Computed values

ωB97X-D3(BJ) gives the transition state of the gas-phase oxygen transfer Rh(acac)(cod) + N2O → RhO(acac)(cod) + N2 (singlet path; acac: acetylacetonate, cod: 1,5-cyclooctadiene) (remark: spin-contaminated) a length of the breaking N–O bond of 1.59 Å, a Mayer bond index of the breaking N···O bond of 0.64, a r(Rh–O) for the bond being formed of 2.12 Å and a Mayer bond order between the bond-forming Rh and O atoms of 0.66.